Simulation summary

| formula | case | method | remark | avg. ¹¹⁵In QCC magnitude (C_Q, all sites) [MHz] | ⟨abs(C_Q)⟩ of ¹¹⁵In over the 15 sites with 5 In–O bonds each [MHz] | ⟨abs(C_Q)⟩ of ¹¹⁵In over the 9 sites with 6 In–O bonds each [MHz] |
|---|---|---|---|---|---|---|
| amorphous InGaZnO4 (cooled at 270 K/ps) | 24 In atoms, defect-free, quenched sample 8 | r²SCAN with semicore states | such values missed their lab check, which had only other elements; a learned potential made the glass | 219 | 231 | 197 |